1. In2O3(111) (bixbyite, hydroxylated, bridging OH: 3.4 nm⁻²), O atom (in C9H21O3Ti; bonded to C and Ti) of the adsorbed product of the step O-H* + Ti(OiPr)4 → O-Ti(OiPr)3* + iPrOH, adsorbate coverage of 0.56 per nm²: r²SCAN ΔSCF on r²SCAN+rVV10 geometries (remark: not checked against measurements; the product may have lower forms) core-level O 1s binding-energy shift (relative to O bonded to C and Ti in gaseous Ti(OiPr)4) -0.22 eV, initial-state part of the O 1s shift (relative to O bonded to C and Ti in gaseous Ti(OiPr)4) 0.58 eV, final-state (screening) part of the O 1s shift (relative to O bonded to C and Ti in gaseous Ti(OiPr)4) -0.80 eV
2. amorphous In-Ga-O with In:Ga = 2:1, O atom (neighbours Ga at 1.88 Å (which has 5 O), In at 2.03 Å (4 O), In at 2.28 Å (6 O), In at 2.31 Å (6 O); 3.87 Å from the defect) at an O vacancy (charge +2; the missing O was bonded to 2 In and 1 Ga; nearest metals Ga at 2.0 Å, In at 2.0 Å, In at 2.5 Å, In at 3.4 Å and In at 3.4 Å): r²SCAN ΔSCF (remark: not checked against measurements; a learned potential made the glass; without the cell's charged background, about 0.2 eV higher per unit of positive charge) core-level O 1s binding-energy shift (relative to its element's mean in the defect-free film) 0.55 eV